Computed values

[r²SCANh] monoclinic In2Si2O7 [P2_1/c, no. 14]: magnetic moment = 0.00 Bohr magnetons per atom
[DFT-r2SCAN] CaCu2O2 [I41/amd]: magnetic moment = 0.00 Bohr magnetons per atom
[DFT-r2SCAN] tetragonal Li3MgHf8Zr4N16 [I4/mmm, no. 139]: magnetic moment = 0.00 Bohr magnetons per atom
[DFT-r2SCAN] hexagonal Lu3Sc2Ge3 [P6_3/mcm, no. 193]: magnetic moment = 0.00 Bohr magnetons per atom
[DFT-r2SCAN] scheelite LiYF4: magnetic moment = 0.00 Bohr magnetons per atom
[DFT-r2SCAN] tetragonal Be2NiO3 [P4_2/mmc, no. 131]: magnetic moment = 0.00 Bohr magnetons per atom
[DFT-HSE06] trigonal HgS [P3_121, no. 152]: magnetic moment = 0.00 Bohr magnetons per atom
[DFT-r2SCAN] rhombohedral Ir2Pt6BeSi3 [R3m, no. 160]: magnetic moment = 0.00 Bohr magnetons per atom
[r²SCAN+rVV10] cubic La7Te8 [Fm-3m, no. 225]: magnetic moment = 0.00 Bohr magnetons per atom
[DFT-r2SCAN] cubic Ti2Ni [Fd-3m, no. 227] (remark: the magnetic order is undecided): magnetic moment = 0.09 Bohr magnetons per atom
[DFT-r2SCAN] NaSi3As [R3m]: magnetic moment = 0.00 Bohr magnetons per atom
[DFT-r2SCAN] orthorhombic Sc4MgAg3 [Pmmm, no. 47]: magnetic moment = 0.00 Bohr magnetons per atom
[DFT-HSE06] orthorhombic Mn5TiO12 [Cmmm, no. 65]: magnetic moment = 0.00 Bohr magnetons per atom
[DFT-r2SCAN] orthorhombic AlC2P [Pmc2_1, no. 26]: magnetic moment = 0.00 Bohr magnetons per atom
[DFT-r2SCAN] tetragonal Ba4Pb2Ti4SnNb4O24 [P-42m, no. 111]: magnetic moment = 0.00 Bohr magnetons per atom
[DFT-r2SCAN] MgNbB4 [P6/mmm]: magnetic moment = 0.00 Bohr magnetons per atom
[r²SCAN+rVV10] orthorhombic Lu3Se2S2 [Cmmm, no. 65]: magnetic moment = 0.00 Bohr magnetons per atom
[DFT-r2SCAN] rhombohedral NaAlSi3As2 [R3m, no. 160]: magnetic moment = 0.00 Bohr magnetons per atom
[rev-vdW-DF2] SnO [Cmce]: magnetic moment = 0.00 Bohr magnetons per atom
[r²SCAN+rVV10] monoclinic AgCuHgZnBr6 [C2, no. 5]: magnetic moment = 0.00 Bohr magnetons per atom
[DFT-r2SCAN] orthorhombic KAg2SbS4 [I222, no. 23]: magnetic moment = 0.00 Bohr magnetons per atom
[r²SCAN+U] monoclinic Cu2MoO4 [C2/c, no. 15]: magnetic moment = 0.00 Bohr magnetons per atom
[r²SCAN+rVV10] tetragonal ordered Hg0.5Cd0.25Zn0.25Se [I-4, no. 82]: magnetic moment = 0.00 Bohr magnetons per atom
[DFT-r2SCAN] LiMn3Ge2Te6 [R-3m]: magnetic moment = 0.36 Bohr magnetons per atom